Compound & Space group & Case & Functional & Remark & Result \\
\hline
Sn2SO & - & sheet & HSE06@PBE & - & computed direct gap Eg,dir 2.135 eV \\
SnGe3S2Se2 & Pm, No. 6 & under uniaxial strain of -2.4% in the [010] direction & DFT-PBEsol & doubtful & effective mass of electrons 0.39 m_e \\
HgMnTe2 & Pmmm & - & HSE03 & - & computed VBM–CBM gap 0.0 eV \\
VAg3 & Pm-3m & - & MACE-MPA-0 (machine-learned potential) & - & lowest Γ-point phonon frequency excluding acoustic modes (imaginary reported as negative) 83.78 cm⁻¹ \\